Simulation summary

Crystal	System	Theory	Nearest-neighbour distance dNN of Pd (neighbour: S), charge 0 [Å]	off-center displacement of Pd (charge state 0) [Å]	Nearest-neighbour distance dNN of Pd (neighbour: S), charge -1 [Å]	off-center displacement of Pd (charge state -1) [Å]	Nearest-neighbour distance dNN of Pd (neighbour: S), charge -2 [Å]	off-center displacement of Pd (charge state -2) [Å]
2H-tungsten disulfide	Pd dopant on a W site (PdW)	HSE	2.31	0.53	2.30	0.56	2.30	0.59